DFT results

second transition state in the aqueous oxidation of the Si-H bond of SiH3-H by H2O2 with NH3, 3 further explicit waters, etchant at 1 mol/L, its parts already together, multistep oxidation; at this point: H-O forms, Si-H breaks, O-O breaks and H transfer
functional: B3LYP-D4/C-PCM
Si–H distance to the leaving group: 1.616 Å
imaginary frequency magnitude: 651 cm⁻¹

the intermediate in the aqueous oxidation of the Si-H bond of Si(OH)3-H by ClO⁻, 3 further explicit waters, etchant at 1 mol/L, multistep oxidation; at this point: adduct
functional: B3LYP-D4/C-PCM
Si–H distance to the leaving group: 1.489 Å